First-principles data

According to PBEsol + non-self-consistent spin-orbit coupling on rescaled r²SCAN geometries, a substrate-free layer, 0.5 nm thick, parallel to the (100) plane of Ta [Im-3m] (3-atomic-layer film with current flowing along [001] at 300 K) (remark: not checked against measurements) has a ballistic conductance per width (Fermi level shifted by -0.2 eV) of 8.35 G₀/nm, a ballistic conductance per width (Fermi level shifted by -0.1 eV) of 7.72 G₀/nm, a ballistic conductance per width (Fermi level shifted by +0.1 eV) of 4.27 G₀/nm and a ballistic conductance per width (Fermi level shifted by +0.2 eV) of 3.38 G₀/nm.